First-principles data

C$_{16}$H$_{12}$N$_2$O$_8$PtS$_4$ (P$\bar{1}$) (at 8 GPa) was studied in r2SCAN+D3(BJ), where its lowest optical-branch frequency at the BZ center (negative for an imaginary mode) equals 80.37 cm^-1. Within PET-MAD-S 1.6 (machine-learned potential), Nb$_2$Ge (I4/mcm) is found to have a lowest optical-branch frequency at the BZ center (negative for an imaginary mode) of 126.2 cm^-1. Within MACE-MPA-0 (machine-learned potential), LiCa5Cd5Sn (Imm2) is found to have a lowest optical-branch frequency at the BZ center (negative for an imaginary mode) of 24.29 cm^-1. Within AM05, K2Au (P6/mmm) is found to have a lowest optical-branch frequency at the BZ center (negative for an imaginary mode) of -61.05 cm^-1. Within MACE-MPA-0 (machine-learned potential), SnAgPd$_2$ (P4/mmm) is found to have a lowest optical-branch frequency at the BZ center (negative for an imaginary mode) of 60.34 cm^-1. CrTa$_2$Ba$_3$O$_9$ (P$\bar{3}$m1) was studied in MACE-MPA-0 (machine-learned potential), where its lowest optical-branch frequency at the BZ center (negative for an imaginary mode) equals 86.15 cm^-1. Within DFT-PBEsol, MgHg2ZnSe4 (R3m) is found to have a lowest optical-branch frequency at the BZ center (negative for an imaginary mode) of 19.68 cm^-1. Within PET-OMat-S (machine-learned potential), CoAgCs$_2$Cl$_6$ (P$\bar{3}$m1) is found to have a lowest optical-branch frequency at the BZ center (negative for an imaginary mode) of 41.05 cm^-1. Pb$_2$HgMgAs$_4$ (I$\bar{4}$) was studied in WC, where its lowest optical-branch frequency at the BZ center (negative for an imaginary mode) equals 26.63 cm^-1. Within MACE-MPA-0 (machine-learned potential), Nb$_6$BaO$_{16}$ (Amm2) is found to have a lowest optical-branch frequency at the BZ center (negative for an imaginary mode) of -266.9 cm^-1. Ni$_3$Mo$_7$ (C2/m) was studied in DFT-PBEsol, where its lowest optical-branch frequency at the BZ center (negative for an imaginary mode) equals 84.41 cm^-1. Ba$_4$Se$_3$ (R$\bar{3}$m) was studied in DFT-HSE06, where its lowest optical-branch frequency at the BZ center (negative for an imaginary mode) equals 31.81 cm^-1.